DFT results

Q: What does PBEsol ΔSCF on r2SCAN+rVV10 geometries give for a surface O atom (bonded to Si, and to O of the adsorbate; 1.3 Å below the adsorbate-free surface's top heavy atom) beside adsorbed atomic O on α-cristobalite SiO2(101) with surface Si-H at 4.9 per square nanometre (coverage 0.61 per nm²) (remark: its lab check passed, but had no case like this; at best metastable, as a reacted form is lower; a bond of the surface opens; less sure, as electrons probably drifted into a level that the hole pulls down)?
A: The core-level O 1s binding energy (from the vacuum level of the adsorbate-free surface, calibrated to one measured line) is 538.84 eV and the core-level O 1s binding-energy shift (relative to the substrate's own line) is 1.13 eV.